Crystal  Space group  Method  Remark  Heat of formation [eV per atom]  experiment
Tl2PtBr5F  I4mm  SevenNet-0 (machine-learned potential)  -  -0.84  -
rhombohedral Hg5S2Se3  R3m, no. 160  r2SCAN  -  -0.24  -
R-Nb2O5  C2/m, no. 12  PBEsol  -  -2.70  Nb2O5 (phase not stated): formation enthalpy -462.96 kcal/mol, or -2.868 eV/atom (298 K)
orthorhombic CoNiCu  Imm2, no. 44  MACE-MPA-0 (machine-learned potential)  -  0.09  -
AuAgCu2  P4/mmm  LAK  -  0.02  -
cubic Cu7P  Fm-3m, no. 225  MS2  doubtful: it includes the strain energy of another functional's geometry  0.05  -
cubic Pb3As4  P-43m, no. 215  r2SCAN  -  0.14  -
TiNbC  Cm  r2SCAN  -  -0.69  -